Computed values

We ran r2SCAN+rVV10 on a Pbcn HfO₂ (100) slab in vacuum (5 cation layers) (indices defined for lattice constants 4.9, 5.7, 5.2 Å, nothing adsorbed) (remark: not checked against measurements) and found that its cation Bader charge averaged over cation layer 1 on both sides (layer 1 = outermost) is 2.54 e, its cation Bader charge averaged over cation layer 2 on both sides (layer 1 = outermost) is 2.66 e and its cation Bader charge averaged over cation layer 3 on both sides (layer 1 = outermost) is 2.67 e.
We ran r2SCAN+rVV10 on a free-standing (001) slab of monoclinic (P21/c) ZrO₂ with 6 cation layers (surface cell: 1 × 2, adsorbates: none) (remark: not checked against measurements) and found that its cation Bader charge averaged over cation layer 1 on both sides (layer 1 = outermost) is 2.60 e, its cation Bader charge averaged over cation layer 2 on both sides (layer 1 = outermost) is 2.67 e and its cation Bader charge averaged over cation layer 3 on both sides (layer 1 = outermost) is 2.67 e.
We ran r2SCAN+rVV10 on a slab model of the tetragonal Hf₀.₅Zr₀.₅O₂ (001) surface (P42/nmc, free-standing, 7 cation layers) (indices in the a, b, c = 3.6, 3.6, 5.2 Å setting, Hf/Zr alternating plane by plane, adsorbate-free) (remark: not checked against measurements) and found that its cation Bader charge averaged over cation layer 1 on both sides (layer 1 = outermost) is 2.60 e, its cation Bader charge averaged over cation layer 2 on both sides (layer 1 = outermost) is 2.66 e, its cation Bader charge averaged over cation layer 3 on both sides (layer 1 = outermost) is 2.67 e and its cation Bader charge averaged over cation layer 4 on both sides (layer 1 = outermost) is 2.67 e.
When a free-standing (100) film of 5 cation layers cut from brookite (Pbca) TiO2 (indexed on a 9.2 × 5.4 × 5.1 Å cell, bare) is calculated with r2SCAN+rVV10 (remark: not checked against measurements), the average net cation charge from Bader analysis in cation layer 1, counted from the termination with the higher vacuum level is 2.23 e, the average net cation charge from Bader analysis in cation layer 2, counted from the termination with the higher vacuum level is 2.35 e, the average net cation charge from Bader analysis in cation layer 3, counted from the termination with the higher vacuum level is 2.35 e, the average net cation charge from Bader analysis in cation layer 4, counted from the termination with the higher vacuum level is 2.35 e and the average net cation charge from Bader analysis in cation layer 5, counted from the termination with the higher vacuum level is 2.24 e.